The etch step (*O)3Si(CH3) + HCl(g) → (*O)2SiCl(CH3) + *OH (HCl breaking the Si-O back bond) on amorphous SiO2 with 4.1 Si-CH3 per nm² (at the Si that starts bonded to O at 1.62, O at 1.64, O at 1.67 and C at 1.85 Å, whose 1.62 Å bond breaks, 1.45 nm² cell) was studied in HSE06-D3(BJ)//r²SCAN+rVV10 (remark: may include the release of crowding strain; one patch of a glass that a learned potential made; one site of one small amorphous model), where its calculated gap between the highest occupied and lowest unoccupied levels of the thin slab with adsorbed products, including surface states equals 6.70 eV.
Within HSE06-D3(BJ)//r²SCAN+rVV10, the etch step (*Si)2(*SiF)SiF + HF(g) → (*Si)2SiF2 + *SiHF (HF breaking the Si-Si dimer bond; doped with P; P in place of a subsurface Si, two bonds from the site) on Si(100)-(2×1), with one F on each dimer atom (1.18 nm² cell) (remark: a state is metallic, and so sensitive to the k-mesh; its electronic state is in doubt; its k-points omit Γ, so the gap may be too wide) is found to have a calculated thin-slab bandgap (before the etch step, surface states included) of 0.00 eV and a calculated band gap of the thin slab at the transition state, including surface states of 0.00 eV.